Computed values

tetragonal CdHgS₂ (I4̄2d, tetragonal), temperature: 300, grain: 50, mass of: Hg, mass: 112.4 by Boltzmann equation in PET-MAD, on a structure that the potential relaxed and DFT didn't, with Hg's mass set to 112.4 -> orientationally averaged κ_ph at room temperature from the BTE with a machine-learned force field and an artificial mass for one element 1.03 W/(m·K), lattice thermal conductivity along the most conductive direction at room temperature from the Boltzmann transport equation (machine-learned potential, atomic mass of one element changed) 1.11 W/(m·K), phonon thermal conductivity κ_ph in the lowest-κ direction at room temperature, from the Boltzmann equation with an ML potential and a modified mass for one element 1.00 W/(m·K), ratio of maximum to minimum directional lattice thermal conductivity at room temperature from the Boltzmann transport equation with a machine learning potential and a modified atomic mass for one element 1.11, average isotopically pure lattice thermal conductivity at room temperature (BTE, machine-learning potential, atomic mass of one element changed) 1.04 W/(m·K), mean relative phonon linewidth at room temperature (BTE, machine-learning potential, one element's mass changed) 6.11 %
orthorhombic FNO₂ (Fdd2, orthorhombic) by r2SCAN+rVV10 -> volume 13.4 Å³/atom